First-principles data

At the HSE06 level, Mg on the Sm site in CsSmSiS4 (No. 19) (remark: 4f levels left out) shows a transition level above valence band (+1/-1) of 1.23 eV and a transition level below conduction band (+1/-1) of 2.59 eV.

At the r2SCAN level, Pd3In7(110) (No. 229) (Pd termination above In) shows a work function of 4.3 eV.

At the r²SCAN+rVV10 with HSE06 band edges level, an As-on-Al antisite defect in Sr3Al2As4 (No. 15) shows a unpaired electrons (charge +2) of 0.00, a unpaired electrons (charge +1) of 1, a unpaired electrons (charge 0) of 0.00, a unpaired electrons (charge -1) of 1 and a unpaired electrons (charge -2) of 0.00.

According to r²SCAN+U, a random mixed crystal of Ni0.5Fe0.5WO4 (No. 13) has a mean sizes of spin moments in atomic spheres (Fe) of 3.42 μB and a mean sizes of spin moments in atomic spheres (Ni) of 1.71 μB.